* Pd6BiSb3Se4 (space group Cm): DFT (PBE) mean nearest-neighbour (NN) distance of bismuth for a coordination number of 6 3.048 Å, mean nearest-neighbour (NN) distance of antimony for a coordination number of 6 2.828 Å
* Ge4InBiSb2Te10 (space group Pm): DFT (PBE) mean nearest-neighbour (NN) distance of bismuth for a coordination number of 6 3.156 Å, mean nearest-neighbour (NN) distance of indium for a coordination number of 6 3.100 Å
* Rb2BiAsO6 (space group Fm-3m): DFT (PBEsol) (remark: doubtful) mean nearest-neighbour (NN) distance of bismuth for a coordination number of 6 2.200 Å
* Pd3BiSbSe2 (space group C2/m): DFT (PBE) mean nearest-neighbour (NN) distance of bismuth for a coordination number of 6 3.031 Å, mean nearest-neighbour (NN) distance of antimony for a coordination number of 6 2.784 Å
* Cd5ZnP2BiAs (space group Amm2): DFT (PBEsol) mean nearest-neighbour (NN) distance of bismuth for a coordination number of 6 2.991 Å
* Ba2BiPbO6 (space group C2/m): r2SCAN meta-GGA mean nearest-neighbour (NN) distance of bismuth for a coordination number of 6 2.174 Å, mean nearest-neighbour (NN) distance of lead for a coordination number of 6 2.202 Å
* LiBiSb7InTe14 (space group Pm): PBE+D3(BJ) mean nearest-neighbour (NN) distance of bismuth for a coordination number of 6 3.134 Å, mean nearest-neighbour (NN) distance of antimony for a coordination number of 6 3.083 Å